Simulation summary

| Formula | Space group | System | Theory | Calculated Eg^dir [eV] | observed |
|---|---|---|---|---|---|
| Na2ThF6 | P-31m | (11-20) surface, 11.3 Å film | HSE06 | 8.186 | - |
| Mg2GeSe4 | I-42m | (101) surface, 15.7 Å film | HSE06 | 2.967 | bulk Mg2GeSe4 (orthorhombic, Pnma): band gap = 2.02 eV (single crystal) |